low quartz (SiO₂), pair made of Sn incorporated on the Si sublattice and the H interstitial, charge +1, C1 symmetry, local vibrational mode: the highest of 2, mainly a stretch of O-H | RPBE at r2SCAN's lattice (remark: rough, as the stretch pulls hard on its neighbours) | ν_harm: 3269 cm⁻¹
surface reaction CCHCH(O)CHCHC* + O* ⟶ CCHCHC(O)CHC* + OH* on the Ru(101̄5) slab | RPBE//rev-vdW-DF2 (remark: not checked against measurements) | surface reaction energy ΔE, each adsorbate in its own cell: -0.35 eV
an O vacancy with added 2 H near the interface of amorphous Al2O3 on amorphous SiO2, 2.1 Å into the amorphous Al2O3 from interface 1 | HSE06 (remark: one site in one model; an unsure charge correction; a lower structure may be missing; the passivant doesn't stay bonded at the defect; not checked against measurements) | binding energy against dissociation into 2 free H atoms (positive = bound), at EF = EV of amorphous Al₂O₃: 8.46 eV
loss of CF₃ from TeH(CF₃) to give TeH in the gas phase | ωB97M-V//ωB97X-D3(BJ) (remark: not checked against measurements) | bond dissociation energy at 0 K: 2.18 eV
free-standing WSi₂N₄ monolayer with N at the W site | dielectric-dependent range-separated hybrid r2SCAN (remark: such values missed their lab check) | transition level ε(-1/-2) measured from the VBM: 2.87 eV | transition level ε(-1/-2) measured down from the CBM: 0.39 eV | ε(-1/-2) vs. vacuum: -2.92 eV
4H-SiC, pair made of the H interstitial and the N interstitial, charge-state-specific ground-state geometry | r2SCAN (remark: not checked against measurements) | relaxation volume for q = +1, EF at the VBM: 12.2 Å^3 | V_rel (q = +1, EF = CBM): 12.6 Å^3 | slope of defect formation energy vs. (001) biaxial tensile strain, charge state +1, Fermi level at VBM: -366 meV/% | rate of change of the formation energy with uniaxial-stress tensile strain along [100], q = +1, Fermi energy at the valence band edge, lowest value over orientations: -188 meV/% | upper limit over orientations of the formation energy vs. tensile strain slope, uniaxial stress along [100], charge +1, Fermi energy at the valence band edge: -64 meV/%
In₂O₃ in the amorphous phase, O atom (bonded to 4 In; 3.37 Å from the defect) at an O vacancy (charge 0; the missing O was bonded to 4 In; nearest metals In at 1.6 Å, In at 1.8 Å, In at 2.4 Å, In at 2.5 Å and In at 3.7 Å) | HSE06 on r2SCAN geometries (remark: such values missed their lab check; a learned potential made the glass) | oxygen-17 quadrupolar coupling C_Q: 2.81 MHz
acetylacetone (enol) adsorbed on bare C54-TiSi2(001), molecularly adsorbed at 0.64 per nm² | r2SCAN+rVV10 (remark: the thin slab distorts; the surface is metastable, as it has a lower form) | Q_Bader(adsorbate), net: -1.35 e | work function change upon adsorption: -0.43 eV
rutile TiO₂ in P4₂/mnm, No. 136, Pt interstitial | r2SCAN | net atomic charge of Pt from Bader analysis, defect charge state +4: 1.51 e | net atomic charge of Pt from Bader analysis, defect charge state +2: 0.86 e
gaseous BH3(NCMe)⁺, doublet, cation of: (acetonitrile)trihydridoboron | ωB97X-D3(BJ) | maximum Hirshfeld atomic spin population among the single-atom H ligands at the B centre: 0.19 | Hirshfeld spin population on the acetonitrile ligand: 0.13
amorphous indium gallium zinc oxide (In:Ga:Zn = 5:1:6 in atomic ratio) with interstitial chlorine, at a site where it rests at charge -1 as a chloride ion, with Cl bonded to Zn at 2.44 Å, Zn at 2.49 Å, In at 2.63 Å, In at 2.68 Å, Fermi level at the conduction band minimum, against ½Cl2 | HISS (remark: a learned potential made the glass; not checked against measurements; one site in one model) | E_form, charge state -1: -0.23 eV
gaseous IrF6, name: iridium hexafluoride | r2SCAN-D4//ωB97X-D3(BJ) (remark: not checked against measurements) | vertical IE: 12.59 eV | IE_ad: 12.61 eV